{"formula": "Li2NiO2", "sg": "R-3m", "xc": "r²SCAN+U+rVV10", "D_calc [g cm⁻³]": 4.20, "formation energy with respect to competing phases [meV atom⁻¹]": 27}
{"formula": "Sc2BrF5", "sg": "P4/mmm", "xc": "DD-RSH-CAM with spin-orbit coupling", "calculated energy by which the lowest direct gap exceeds the band gap with the DD-RSH-CAM functional [eV]": 0.00}
{"formula": "MgZnBe2Te4", "sg": "P21", "xc": "DFT (r2SCAN)", "enthalpy of formation [eV atom⁻¹]": -0.61}
{"formula": "BiSc3Ge12Se18(11-20) slab", "sg": "R-3", "xc": "r²SCAN+rVV10", "ionization potential (IP) [eV]": 5.00}